Simulation summary

Compound & Space group & Functional & Phonon-limited resistivity at 300 K along the best direction [μΩ cm] & Ratio of the highest to the lowest resistivity by direction & Phonon-limited resistivity at 77 K by Ziman's formula [μΩ cm] & Rise of the phonon-limited resistivity with temperature at 300 K [% per K] & Drude lifetime of the electrons at 300 K [fs] & Plasma energy in PBEsol [eV] \\
\hline
BaPtP & P$\bar{6}$m2 & DFT (PBEsol) & 32.21 & 18.60 & 9.13 & 0.35 & 5.0 & 4.58 \\